Calculations on an ordered monolayer of the carboxylic acid C11H5F17O2 (R-COOH → RCOO* + H*, R = 1H,1H,2H,2H-perfluorodecyl, H* on a surface anion) on bare tetragonal SrTiO3(001), SrO-ended (3.3 molecules per nm², 1 per cell) with BEEF-vdW on rev-vdW-DF2 geometries (remark: this kind of calculation missed its lab check; such changes were mostly too negative) yield a ΔWF upon coating (vacuum-level offset, band bending not included) of 3.36 eV.
Calculations on an ordered monolayer of the phosphonic acid C11H23O3P (R-PO(OH)2 → RPO3H* + ½ H2, R = undec-10-enyl) on pristine (111) facet of Ag (3.97 molecules per nm², 2 per cell) with r2SCAN+rVV10 on rev-vdW-DF2 geometries (remark: this kind of calculation missed its lab check; such changes were mostly too negative) yield a work function shift ΔΦ on coating of -0.17 eV.
Calculations on an ordered monolayer of the phosphonic acid C7H9O3P (R-PO(OH)2 → RPO3H* + ½ H2, R = benzyl) on bare Al(111) (3.63 molecules per nm², 1 per cell) with rev-vdW-DF2 (remark: this kind of calculation missed its lab check; such changes were mostly too negative; a thicker slab binds a little more weakly) yield a work function shift ΔΦ on coating of -1.48 eV.
With rev-vdW-DF2, we obtain for an ordered monolayer of the thiol C6H5F9S (R-SH → RS* + H*, R = 1H,1H,2H,2H-perfluorohexyl, H* on a surface anion) on bare rutile TiO2(110) (2.09 molecules per nm², 2 per cell) (remark: this kind of calculation missed its lab check; sensitive to the slab's thickness; such changes were mostly too negative) a ΔWF upon coating (vacuum-level offset, band bending not included) of 0.11 eV.
Calculations on an ordered monolayer of the alkyne C20H38 (R-C≡CH → RCC* + ½ H2, R = octadecyl) on pristine (110) facet of Ta (3.72 molecules per nm², 2 per cell) with BEEF-vdW on rev-vdW-DF2 geometries (remark: this kind of calculation missed its lab check; such changes were mostly too negative) yield a work function shift ΔΦ on coating of -0.91 eV.
With rev-vdW-DF2, we obtain for an ordered monolayer of the amine C4H11N (R-NH2 → RNH2*, R = butyl) on pristine (0001) facet of Re (5.08 molecules per nm², 1 per cell) (remark: this kind of calculation missed its lab check; such changes were mostly too negative) a work function shift ΔΦ on coating of -3.05 eV.
With optB88-vdW on rev-vdW-DF2 geometries, we obtain for an ordered monolayer of the silanetriol C8H20O3Si (O-H* + R-Si(OH)3 → O-Si(OH)2R* + H2O, R = octyl) on hydroxylated monoclinic ZrO2(-111), with 4.5 bridging OH per nm² (4.51 molecules per nm², 2 per cell) (remark: this kind of calculation missed its lab check; such changes were mostly too negative; the silanes aren't cross-linked; includes a rearrangement of the surface) a ΔWF upon coating (vacuum-level offset, band bending not included) of 0.01 eV.
With BEEF-vdW on rev-vdW-DF2 geometries, we obtain for an ordered monolayer of the phosphonic acid C6H6F9O3P (R-PO(OH)2 → RPO3H* + ½ H2, R = 1H,1H,2H,2H-perfluorohexyl) on pristine (111) facet of Au (3.43 molecules per nm², 1 per cell) (remark: this kind of calculation missed its lab check; such changes were mostly too negative; without the herringbone reconstruction) a work function shift ΔΦ on coating of 1.03 eV.
Calculations on an ordered monolayer of the thiol C11H24OS (R-SH → RS* + H*, R = 11-hydroxyundecyl, H* on a surface anion) on bare wurtzite ZnO(10-10) (4.47 molecules per nm², 3 per cell) with optB88-vdW on rev-vdW-DF2 geometries (remark: this kind of calculation missed its lab check; such changes were mostly too negative) yield a ΔWF upon coating (vacuum-level offset, band bending not included) of -0.91 eV.
With optB88-vdW on rev-vdW-DF2 geometries, we obtain for an ordered monolayer of the carboxylic acid C13H10O2 (R-COOH → RCOO* + ½ H2, R = biphenyl-4-yl) on pristine (111) facet of Rh (4.02 molecules per nm², 2 per cell) (remark: this kind of calculation missed its lab check; such changes were mostly too negative; noisy by about 0.05 eV) a work function shift ΔΦ on coating of -1.71 eV.